DFT results

GaSe(0001) (P6₃/mmc) with a fcc Cu(111) overlayer, lattice match 2 by r2SCAN+rVV10 => shortest film–substrate distance 2.48 Å, interface dipole (ID) 0.963 eV
TiN(001) on HfO2(111) (baddeleyite structure) by r2SCAN+rVV10 => interfacial spacing d 1.95 Å